Simulation summary

[DFT-PBEsol] Gd-Ni-Al compound GdNiAl (space group P-62m): density of electronic states g(E) within roughly 0.4 eV on either side of the Fermi level = 0.732 states/eV per atom, DOS spin polarization near EF = -0.38 %, highest spin moment of any atom = 7.001 Bohr magnetons
[r2SCAN+SOC] V-Ir compound VIr3 (space group Pm-3m), W dopant on an Ir site (W_Ir), site fraction 1/24: density of electronic states g(E) within roughly 0.4 eV on either side of the Fermi level = 0.631 states/eV per atom
[WC] Y-Zn-In compound YZnIn2 (space group P4/mmm): density of electronic states g(E) within roughly 0.4 eV on either side of the Fermi level = 0.385 states/eV per atom
[DFT-PBEsol] Sr-Pt-Pd-Al compound Sr2Pt3PdAl4 (space group P-4m2), neutral missing Sr atom (V_Sr), 30 atoms/cell: density of electronic states g(E) within roughly 0.4 eV on either side of the Fermi level = 0.473 states/eV per atom
[DFT-PBEsol] Ti-Ni compound Ti2Ni (space group Fd-3m): density of electronic states g(E) within roughly 0.4 eV on either side of the Fermi level = 1.494 states/eV per atom
[DFT-PBEsol] VCr2Mn3 (space group P4/mmm): density of electronic states g(E) within roughly 0.4 eV on either side of the Fermi level = 1.344 states/eV per atom
[WC] Ni-Cu-Al compound Ni2Cu5Al (space group Pbam): density of electronic states g(E) within roughly 0.4 eV on either side of the Fermi level = 0.341 states/eV per atom
[DFT-r2SCAN] Sc-Rh-Pd-Ga compound Sc4RhPdGa2 (space group R-3m), neutral Ga antisite on the Sc site (Ga_Sc) (next to 4 Ga, 1 Pd and 3 Rh), 32 atoms/cell: density of electronic states g(E) within roughly 0.4 eV on either side of the Fermi level = 0.567 states/eV per atom
[MS-PBEl] Ni3Ti-type TiPt3 (remark: doubtful: the average over energy may be far from the value at the Fermi level itself, and can even change the other way): density of electronic states g(E) within roughly 0.4 eV on either side of the Fermi level = 0.490 states/eV per atom
[SG4] titanium molybdenum aluminum nitride TiMoAlN (space group P-3m1), Cl dopant on a N site (Cl_N) (next to 6 Mo), site fraction 1/8: density of electronic states g(E) within roughly 0.4 eV on either side of the Fermi level = 0.531 states/eV per atom
[DFT-r2SCAN] tin germanide SnGe3 (space group Cm): density of electronic states g(E) within roughly 0.4 eV on either side of the Fermi level = 0.058 states/eV per atom
[DFT-PBEsol] Mg-Y-Co compound MgY3Co8 (space group R3m), neutral missing Y atom (V_Y) (next to 12 Co and 4 Y), 36 atoms/cell: density of electronic states g(E) within roughly 0.4 eV on either side of the Fermi level = 1.195 states/eV per atom, DOS spin polarization near EF = -55.29 %, total spin magnetic moment of the cell = 26.76 Bohr magnetons, highest spin moment of any atom = 1.461 Bohr magnetons
[HSE12s] Ba-Au-In compound Ba3Au2In7 (space group C2/m): density of electronic states g(E) within roughly 0.4 eV on either side of the Fermi level = 0.404 states/eV per atom
[DFT-r2SCAN] Ba2Mg4In3Ga (space group P-4m2), neutral B interstitial, 30-atom cell: density of electronic states g(E) within roughly 0.4 eV on either side of the Fermi level = 0.524 states/eV per atom
[HSE12] La4Ru4SnGeSi2 (space group I4mm): density of electronic states g(E) within roughly 0.4 eV on either side of the Fermi level = 0.540 states/eV per atom
[DFT-PBEsol] Hf-Co-Al compound Hf2CoAl8 (space group P4/mmm), Ti dopant on a Hf site (Ti_Hf), site fraction 1/8: density of electronic states g(E) within roughly 0.4 eV on either side of the Fermi level = 0.397 states/eV per atom